DFT results

Crystal & Space group & Case & Theory & Remark & Result \\
\hline
Cd2 O1 Te1 & I$\bar{4}$2d & start: HSE06 & G₀W₀@HSE06 & - & minimum direct G0W0 band gap (HSE06 starting point) 0.91 eV; minimum direct gap minus fundamental gap (G0W0 on HSE06) 0.12 eV \\
tricalcium aluminate & R$\bar{3}$ & - & an estimate of Ce³⁺'s light (r2SCAN+U ΔSCF and a learned potential's force constants, scaled to measurement) & in a strongly distorted host & predicted energy of the 5d–4f luminescence of Ce³⁺ 2.58 eV \\
BiAuCl6 & P-1 & neutral Cl vacancy, Cl-rich & r2SCAN+rVV10 & - & defect formation energy 1.7 eV \\
Br4 Mg1 Na2 & Pbam & (110) face & r2SCAN+rVV10 & - & CO adsorption energy with the functional used in this calculation -0.35 eV \\
Sn15IrTe16 & Im-3m & - & r2SCAN+rVV10 & - & formation energy from the elements -0.2 eV per atom \\
Tl2Cu2SnTe4 & Fmm2 & (010) surface & DFT (r2SCAN) & may be polar & surface energy σ 0.3 J m-2 \\
ordered Cd$_{0.2}$Zn$_{0.8}$Se$_{0.8}$S$_{0.2}$ & Imm2 & - & DFT (r2SCAN) & - & density ρ 5.17 g/cm³; energy relative to competing phases 13 meV/atom; E$_{coh}$ 2.85 eV per atom \\
Cu2 O4 Si1 Zn1 & Pc & - & hybrid DFT (HSE06) & - & calculated bandgap 1.8 eV \\